Computed values

Crystal, Case, Theory, Remark, Result
α-cristobalite SiO₂(101) with 4.9 Q3 silanols per nm², "etch step (*NH)3SiF + HF(g) → (*NH)2SiF2 + *NH2 (HF breaking the Si-N back bond; NH in place of three of the site's O neighbours), 1.63 nm² cell", RPBE//r2SCAN+rVV10, not checked against measurements, "adsorption energy before reaction (negative if bound) -0.37 eV; reaction energy (from the separated reactants to the product) 0.11 eV; reaction energy (from the separated reactants to the product, at the best site found) -0.31 eV"
otherwise H-saturated Si(110), "reaction B2H6(g) → BH3* + BH3(g) (dissociative adsorption) at two bonded surface atoms (bare Si and bare Si), 1.25 nm² cell", rev-vdW-DF2//r2SCAN+rVV10, not checked against measurements, adsorption energy before reaction (negative if bound) -0.33 eV; reaction energy (from the separated reactants to the separated products) 0.33 eV